{"compound": "F on O's site in amorphous In-Ga-Zn oxide (In:Ga:Zn = 1:4:1)", "system": "at an O site originally bonded to Ga at 1.82 Å, Ga at 1.83 Å, Zn at 2.02 Å, Fermi level at the conduction band minimum, against ½F2 and ½O2", "method": "r2SCAN meta-GGA", "remark": "a learned potential made the glass; not checked against measurements; one site in one model; the ion has left its site, so it's more like an interstitial near a neutral vacancy", "energy of formation for charge state -1 [eV]": 0.66}
{"compound": "adsorbed CH3CCHC on Co/Si-terminated CoSi2(110)", "method": "optB88-vdW//rev-vdW-DF2", "remark": "the same calculation in rev-vdW-DF2 missed its lab check", "energy of formation from CH4(g) and H2(g) [eV]": 4.15}
{"compound": "RuO(acac)* on Ru(0001)", "system": "acac: acetylacetonate", "method": "RPBE//rev-vdW-DF2", "remark": "the same calculation in rev-vdW-DF2 missed its lab check", "formation energy w.r.t. Ru(s) + CH4(g) + H2O(g) + H2(g) [eV]": 7.55}
{"compound": "SiCl2CH3/ScSi(010) (Sc/Si-terminated, axis convention c < a < b)", "method": "r2SCAN+rVV10//rev-vdW-DF2", "remark": "the same calculation in rev-vdW-DF2 missed its lab check; the program warned about an electronic state; some starts fell apart, so it may be short-lived", "formation energy referenced to gas-phase CH4, SiH4, HCl and H2 [eV]": -3.48}
{"compound": "Mo(EtCp) adsorbed on Mo(110)", "method": "optB88-vdW//rev-vdW-DF2", "remark": "the same calculation in rev-vdW-DF2 missed its lab check", "ΔEf (vs. Mo(s), CH4(g), H2(g)) [eV]": 5.72}
{"compound": "cyclo[C(C)CHCHCHCH](ads) on Rh(211)", "method": "optB88-vdW//rev-vdW-DF2", "remark": "the same calculation in rev-vdW-DF2 missed its lab check", "energy of formation from CH4(g) and H2(g) [eV]": 5.29}
{"compound": "chain-C6 adsorbed on Si-terminated tetragonal WSi2(112)", "system": "chain-C6: a chain of bare carbon atoms", "method": "r2SCAN+rVV10//rev-vdW-DF2", "remark": "the same calculation in rev-vdW-DF2 missed its lab check", "energy of formation from CH4(g) and H2(g) [eV]": 10.99}
{"compound": "interstitial H near the interface of Si3N4 on the polar faces of GaN", "system": "0.0 Å into the amorphous Si3N4 from interface 2, the N face, (000-1), of GaN against Si3N4, bonded to 1 N at charge +1, bonded to 1 N at charge -1, Fermi level at the VBM of GaN, against H2 molecules", "method": "HSE06 hybrid DFT", "remark": "one site in one model; the defect moves or rebonds away from this site; not checked against measurements", "formation energy for a defect charge of +1 [eV]": -2.53}
{"compound": "F at an interstitial site in amorphous In-Ga-Zn oxide (In:Ga:Zn = 2:1:3 at. ratio)", "system": "at a site where it rests at charge -1 as a fluoride ion, with F bonded to Zn at 2.02 Å, In at 2.14 Å, Zn at 2.40 Å, Fermi level at the conduction band minimum, against ½F2", "method": "DD-PBE0", "remark": "a learned potential made the glass; not checked against measurements; one site in one model", "energy of formation for charge state -1 [eV]": -3.64}
{"compound": "a-InGaZnO (In:Ga:Zn = 2:1:2) with one O atom replaced by N", "system": "at an O site originally bonded to Ga at 1.90 Å, In at 2.04 Å, In at 2.11 Å, Fermi level at the conduction band minimum, against ½N2 and ½O2", "method": "HISS", "remark": "a learned potential made the glass; not checked against measurements, and a related check on crystals missed; one site in one model", "energy of formation for charge state +1 [eV]": 6.02, "energy of formation for charge state -1 [eV]": 3.25}
{"compound": "N on O's site in amorphous In-Ga-Zn oxide (In:Ga:Zn = 4:1:1)", "system": "at an O site originally bonded to Zn at 2.02 Å, In at 2.16 Å, In at 2.16 Å, In at 2.39 Å, Fermi level at the conduction band minimum, against ½N2 and ½O2", "method": "DD-PBE0", "remark": "a learned potential made the glass; not checked against measurements, and a related check on crystals missed; one site in one model", "energy of formation for charge state +1 [eV]": 5.82, "energy of formation for charge state -1 [eV]": 3.81}
{"compound": "Cl on O's site in amorphous InGaZnO4 (cooled at 270 K/ps)", "system": "at an O site originally bonded to Ga at 1.90 Å, Ga at 2.04 Å, In at 2.12 Å, In at 2.30 Å, Fermi level at the conduction band minimum, against ½Cl2 and ½O2", "method": "HISS", "remark": "a learned potential made the glass; not checked against measurements; one site in one model; includes a lasting rearrangement of the glass", "energy of formation for charge state +1 [eV]": 2.66}
{"compound": "V_O defect in the interface region of a-HfO2 on a-InGa3Zn2O8", "system": "0.9 Å into the amorphous HfO2 from interface 2, at a site bonded to 2 Hf + 1 Zn, Fermi level at the VBM of amorphous InGa3Zn2O8, against O2 molecules", "method": "r2SCAN meta-GGA", "remark": "one site in one model; not converged with the cell's size; not checked against measurements", "formation energy for a defect charge of 0 [eV]": 4.89}
{"compound": "CH3C(O)O/Ni(111) adsorption system", "method": "r2SCAN+rVV10//rev-vdW-DF2", "remark": "the same calculation in rev-vdW-DF2 missed its lab check", "formation energy taking CH4(g), H2O(g) and H2(g) as reference states [eV]": 1.36}
{"compound": "adsorbed BO on Si-terminated C54-TiSi2(111)", "method": "rev-vdW-DF2", "remark": "this method missed its lab check", "formation energy taking BH3(g), H2O(g) and H2(g) as reference states [eV]": -1.48}
{"compound": "cyclo[C(CH2)CCHCHCH] adsorbed on Si-terminated ZrSi2(021) (axes c < a < b)", "method": "rev-vdW-DF2", "remark": "this method missed its lab check", "energy of formation from CH4(g) and H2(g) [eV]": 5.56}
{"compound": "O interstitial in amorphous In-Ga-O (In:Ga = 1:5)", "system": "at a site where it rests at charge 0 as a peroxide ion, with O bonded to Ga at 2.00 Å, Ga at 2.02 Å, and O bonded to Ga at 1.86 Å, In at 2.52 Å, Fermi level at the conduction band minimum, against ½O2", "method": "HSE06 (relaxed in HSE06)", "remark": "a learned potential made the glass; not checked against measurements, and a related check on crystals missed; one site in one model", "energy of formation for charge state 0 [eV]": 0.97, "energy of formation for charge state -1 [eV]": 0.24, "energy of formation for charge state -2 [eV]": -1.53}
{"compound": "tmm adsorbed on Ru/Si-terminated CsCl-type RuSi(110)", "system": "tmm: trimethylenemethane", "method": "optB88-vdW//rev-vdW-DF2", "remark": "the same calculation in rev-vdW-DF2 missed its lab check", "energy of formation from CH4(g) and H2(g) [eV]": 3.41}
{"compound": "Al(CH3CH(CH2)CH3)2Cp adsorbed on Al-terminated Al3Ta(110)", "method": "optB88-vdW//rev-vdW-DF2", "remark": "the same calculation in rev-vdW-DF2 missed its lab check; some starts fell apart, so it may be short-lived", "formation energy E_f with respect to Al(CH3CH(CH2)CH3)2Cp(g) [eV]": -1.14, "ΔEf (vs. Al(s), CH4(g), H2(g)) [eV]": 9.52}
{"compound": "interstitial O in amorphous In-Zn oxide (In:Zn = 1:3)", "system": "at a site where it rests at charge 0 as a peroxide ion, with O bonded to Zn at 2.00 Å, Zn at 2.08 Å, Zn at 2.22 Å, and O bonded to Zn at 2.04 Å, In at 2.13 Å, Zn at 2.13 Å, Fermi level at the conduction band minimum, against ½O2", "method": "HSE06 (relaxed in HSE06)", "remark": "a learned potential made the glass; not checked against measurements, and a related check on crystals missed; one site in one model; a lower form of another sort isn't counted", "energy of formation for charge state -1 [eV]": 0.65}
{"compound": "an O vacancy near the interface of amorphous Al2O3 on amorphous SiO2", "system": "0.1 Å into the amorphous SiO2 from interface 2, at a site bonded to 1 Al + 1 Si, Fermi level at the VBM of amorphous Al2O3, against O2 molecules", "method": "HSE06 hybrid DFT", "remark": "one site in one model; not converged with the cell's size; not checked against measurements", "formation energy for a defect charge of 0 [eV]": 5.34}
{"compound": "silicon vacancy (V_Si) in the vicinity of the Si(110)-SiO2 interface", "system": "4.7 Å into the Si from interface 1, at a site bonded to 4 Si, Fermi level at the VBM of Si, against Si", "method": "HSE06 hybrid DFT", "remark": "one site in one model; not checked against measurements", "formation energy for a defect charge of 0 [eV]": 4.02, "formation energy for a defect charge of -1 [eV]": 4.77, "formation energy for a defect charge of -2 [eV]": 5.79}
{"compound": "CHCHCCHCO adsorbed on Cu(111)", "method": "r2SCAN+rVV10//rev-vdW-DF2", "remark": "the same calculation in rev-vdW-DF2 missed its lab check", "formation energy taking CH4(g), H2O(g) and H2(g) as reference states [eV]": 8.33}
{"compound": "cyclo[C(CH3)CH2CH2CH2CH2](ads) on Ir(111)", "method": "RPBE//rev-vdW-DF2", "remark": "the same calculation in rev-vdW-DF2 missed its lab check", "energy of formation from CH4(g) and H2(g) [eV]": 6.15}
{"compound": "MoH2Cp adsorbed on Si-terminated hexagonal MoSi2(10-11)", "method": "r2SCAN+rVV10//rev-vdW-DF2", "remark": "the same calculation in rev-vdW-DF2 missed its lab check", "ΔEf (vs. Mo(s), CH4(g), H2(g)) [eV]": 3.99}
{"compound": "Ti(CH3CH(CH3)O)3 adsorbed on Si/Ti-terminated Ti5Si3(0001)", "method": "r2SCAN+rVV10//rev-vdW-DF2", "remark": "the same calculation in rev-vdW-DF2 missed its lab check; run without spin, with rev-vdW-DF2's change with spin added; the program warned about an electronic state", "formation energy w.r.t. Ti(s) + CH4(g) + H2O(g) + H2(g) [eV]": -0.08}
{"compound": "Ti(CH3)2Cp adsorbed on Al-terminated Al3Ti(110)", "method": "RPBE//rev-vdW-DF2", "remark": "the same calculation in rev-vdW-DF2 missed its lab check", "ΔEf (vs. Ti(s), CH4(g), H2(g)) [eV]": 7.18}
{"compound": "SiHBr(ads) on TiSi(210) (Si-term., b < c < a)", "method": "optB88-vdW//rev-vdW-DF2", "remark": "the same calculation in rev-vdW-DF2 missed its lab check", "formation energy taking SiH4(g), HBr(g) and H2(g) as reference states [eV]": -1.69}
{"compound": "interstitial O in amorphous In-Ga-Zn oxide (In:Ga:Zn = 1:2:1)", "system": "at a site where it rests at charge 0 as a peroxide ion, with O bonded to In at 2.11 Å, Zn at 2.11 Å, and O bonded to Ga at 1.85 Å, In at 2.32 Å, Fermi level at the conduction band minimum, against ½O2", "method": "HSE06 (relaxed in HSE06)", "remark": "a learned potential made the glass; not checked against measurements, and a related check on crystals missed; one site in one model", "energy of formation for charge state 0 [eV]": 1.22, "energy of formation for charge state -1 [eV]": 0.17, "energy of formation for charge state -2 [eV]": -1.52}
{"compound": "atomic Co adsorbed on Co/Si-terminated CoSi(100) precovered with 12.8 Si per nm²", "system": "1.56 nm² cell", "method": "RPBE//rev-vdW-DF2", "remark": "the same calculation in rev-vdW-DF2 missed its lab check on clean surfaces; the surface itself rearranges; the layer rearranges into a higher form than its reference, and a lower one may exist", "ΔE_form vs. Co(s) [eV]": -0.32}
{"compound": "Co(iPr-dad) adsorbed on Al/Co-terminated CoAl(110)", "system": "iPr-dad: 1,4-diisopropyl-1,4-diazabutadiene", "method": "optB88-vdW//rev-vdW-DF2", "remark": "the same calculation in rev-vdW-DF2 missed its lab check", "formation energy w.r.t. Co(s) + CH4(g) + NH3(g) + H2(g) [eV]": 6.40}
{"compound": "N on O's site in amorphous In-Ga-Zn oxide (In:Ga:Zn = 1:1:2)", "system": "at an O site originally bonded to Ga at 1.79 Å, Ga at 1.85 Å, Zn at 1.94 Å, Fermi level at the conduction band minimum, against ½N2 and ½O2", "method": "HSE06 (relaxed in HSE06)", "remark": "a learned potential made the glass; not checked against measurements, and a related check on crystals missed; one site in one model", "energy of formation for charge state +1 [eV]": 5.34, "energy of formation for charge state 0 [eV]": 4.65, "energy of formation for charge state -1 [eV]": 3.50}